First-principles data

| Compound | Symmetry | System | measured | Method | Calculated band gap [eV] |
|---|---|---|---|---|---|
| ZnSnO2 | Imma, no. 74 | at 2 gigapascals | - | r²SCAN | 1.6 |
| TiMo | Cmmm, no. 65 | - | - | AM05 | 0.0 |
| Sc2BiAlO6 | R3, no. 146 | shear strain of +4.5% between the [11-20] and [0001] directions | - | r2SCANh | 3.6 |
| NbW2Si6 | C2/m, no. 12 | - | - | PBE | 0.0 |
| Co2NiAl | I4/mmm, no. 139 | - | - | PBE | 0.0 |
| HfTa2TiO8 | Pm, no. 6 | at 8 gigapascals | - | HSE03 | 0.0 |
| GeSiO4 | Cmmm, no. 65 | - | - | PBEsol | 2.9 |
| double perovskite Ba2ScNbO6 | Fm-3m | - | - | PBE | 2.7 |
| B2 cesium chloride | - | at 0.5 gigapascals | CsCl (Pm-3m) at ambient pressure: band gap 8.2 eV | HSE06@PBE | 6.6 |
| In2AlAs2Sb | P3m1, no. 156 | at 3 gigapascals | - | PBEsol | 0.0 |
| Y2AuP3 | P-6m2, no. 187 | - | - | WC | 0.0 |
| Sn2Ge2Se3Te | Pm | - | - | HSE06@PBE | 0.6 |